Computed values

[r2SCAN+rVV10] rhombohedral Y₈GeTe₄S₃ (R3̄m, #166): avg. Bader charge (Y) = 1.68 e, avg. Bader charge (Ge) = -2.27 e, avg. Bader charge (Te) = -1.44 e, avg. Bader charge (S) = -1.80 e
[r2SCAN+rVV10] α-Ti(HPO₄)₂·H₂O: avg. Bader charge (Ti) = 2.48 e, avg. Bader charge (H) = 0.65 e, avg. Bader charge (P) = 3.90 e, avg. Bader charge (O) = -1.43 e